According to HSE06, ilmenite-type NaNbO₃ has a HSE06 bulk modulus of 85 GPa, a shear modulus calculated with the HSE06 hybrid functional of 42 GPa and a HSE06 Young's modulus of 108 GPa. In experiments on NaNbO3 (Pbcm), the bulk modulus is 157.5 GPa (298 K). According to HSE06, ZnRh₂Se₄ (Fd3̄m, #227) has a HSE06 bulk modulus of 96 GPa, a shear modulus calculated with the HSE06 hybrid functional of 42 GPa and a HSE06 Young's modulus of 110 GPa. At the HSE06 level, Cs2BeSiO4 (C2) shows a HSE06 bulk modulus of 36 GPa, a shear modulus calculated with the HSE06 hybrid functional of 14 GPa and a HSE06 Young's modulus of 38 GPa. At the HSE06 level, zinc blende CdTe (F4̄3m, #216) shows a HSE06 bulk modulus of 39 GPa, a shear modulus calculated with the HSE06 hybrid functional of 15 GPa and a HSE06 Young's modulus of 40 GPa. In experiments on CdTe (F-43m), the bulk modulus is 42.1 GPa, the shear modulus is 14.2 GPa and the Young's modulus is 36.5 GPa (polycrystal, 298 K, hot-pressed Irtran).